Q: What does r²SCAN on r²SCAN+rVV10 geometries give for HfS2:N (space group P-3m1) with N substituting 2.08% of S, [N_S] = 6.2×10²⁰ cm⁻³ (regular array of neutral impurities in a bulk layered crystal clamped at its undoped r2SCAN+rVV10 lattice) (remark: the same calculation in HSE06 missed its lab check)?
A: The SOC-induced change in optical effective mass (undoped host, rigid bands, same hole concentration) is 4 %.